Computed values

BaAgSbSe3 [#11] / BLYP (remark: doubtful: it includes the strain energy of another functional's geometry) / heat of formation -0.75 eV atom⁻¹
Ni2AsPO8 [#44] / TPSS (remark: doubtful: it includes the strain energy of another functional's geometry) / heat of formation -1.15 eV atom⁻¹
Cd4LaLi [#51] / DFT-r2SCAN / heat of formation -0.28 eV atom⁻¹
Ba3SiO5 [#215] / DFT-r2SCAN / heat of formation -3.11 eV atom⁻¹
ordered TiIn0.5Al0.5 [#123] / DFT-r2SCAN / heat of formation -0.36 eV atom⁻¹
Cs2As2P [#69] / rSCAN (remark: doubtful: it includes the strain energy of another functional's geometry) / heat of formation -0.55 eV atom⁻¹
Ag5Sn [#155] / DFT-HSE06 / heat of formation -0.02 eV atom⁻¹
VSnSSe3 [#6], free-standing 2D crystal, thickness 1 layer / HSE06+D3(BJ) (remark: doubtful: it includes the strain energy of another functional's geometry) / heat of formation -0.49 eV atom⁻¹
NbPo2H [R3m] / rVV10 / heat of formation -0.20 eV atom⁻¹
Rb2VSe5 [C2] / GAM (remark: not the ground state; doubtful: it includes the strain energy of another functional's geometry) / heat of formation -0.58 eV atom⁻¹
Pt3Ni4Al7 [#123] / BLYP (remark: doubtful: it includes the strain energy of another functional's geometry) / heat of formation -0.73 eV atom⁻¹
L21 TiRu2Ge / DFT-r2SCAN / heat of formation -0.77 eV atom⁻¹
PtInF6 [#12] / optB88-vdW / heat of formation -1.87 eV atom⁻¹
TiCuGeSi [#129] / PET-OMat-S (machine-learned potential) / heat of formation -0.38 eV atom⁻¹
Au5Ag4Zn4 [#87] / DFT-PBEsol / heat of formation -0.14 eV atom⁻¹
AsP5 [#8] / r2SCAN+D3(BJ) / heat of formation 0.03 eV atom⁻¹
Ca6HfSe8 [#225] / DFT-PBEsol / heat of formation -1.89 eV atom⁻¹
ordered CaSe0.25Te0.75 [#65] / DFT-HSE06 / heat of formation -1.92 eV atom⁻¹
SnGe3SeSTe2 [#6] / DFT-r2SCAN (remark: doubtful: it includes the strain energy of another functional's geometry) / heat of formation -0.13 eV atom⁻¹
RhTaO4 [P2/c] / MACE-MPA-0 (machine-learned potential) / heat of formation -2.05 eV atom⁻¹
MgAg2SnTeSe3 [#8] / DFT-PBEsol / heat of formation -0.39 eV atom⁻¹
wolframite-type MgMoO4 [P2/c] / DFT-HSE06 / heat of formation -2.28 eV atom⁻¹ [experiment: MgMoO4 (C2/m): formation enthalpy -329.9 kcal/mol (298 K)]
SrAl2S4 [#66] / vdW-DF2 / heat of formation -1.90 eV atom⁻¹
SnPt2STe5 [#8] / MS1 (remark: doubtful: it includes the strain energy of another functional's geometry) / heat of formation -0.28 eV atom⁻¹